First-principles data

diamond cubic silicon (Fd-3m), pair made of a F interstitial defect and Sn at a substitutional site, charge -1, atom: Sn with 4 Si at 2.55 to 2.61 Å, part of the defect
functional: PBEsol ΔSCF on r²SCAN geometries
remark: such values missed their lab check, which had only other elements; one k-point can split like atoms by about 0.3 eV
Sn 3d BE shift referenced to the tin-on-silicon defect with charge 0: -0.56 eV

rutile SnO2 (P42/mnm), Zn on Sn's site next to a vacancy of O, charge 0, atom: Sn with 5 O at 1.95 to 2.04 Å, 2.3 Å from the defect
functional: HSE06 ΔSCF on r²SCAN geometries
remark: such values missed their lab check, which had only other elements
change in tin 3d binding energy from its perfect-crystal value: 0.61 eV

a-Al2O3-coated SnO(001), Sn atom (bonded to 4 O at 2.07 to 2.15 Å and 1 Al at 2.66 Å; 2.0 Å into the SnO from the interface) in a stack
functional: HSE06 ΔSCF on HSE06+D3(BJ) geometries
remark: atoms' shifts narrowly missed their lab check; one small model of the interface
Sn 3d binding energy shift relative to the average inside the SnO layer: 0.59 eV

zinc-blende GaAs (F-43m), Sn on Ga's site next to a vacancy of Ga, charge -2, atom: Sn with 4 As at 2.59 to 2.63 Å, part of the defect
functional: r²SCAN ΔSCF
remark: such values missed their lab check, which had only other elements; one k-point can split like atoms by about 0.3 eV
Sn 3d BE shift referenced to the tin-on-gallium defect with charge +1: -0.85 eV
initial-state term of ΔEB(Sn 3d) (reference: Sn on the Ga site, defect charge +1): -0.83 eV
final-state contribution to the Sn 3d core-level shift relative to Sn on the Ga site in charge state +1: -0.02 eV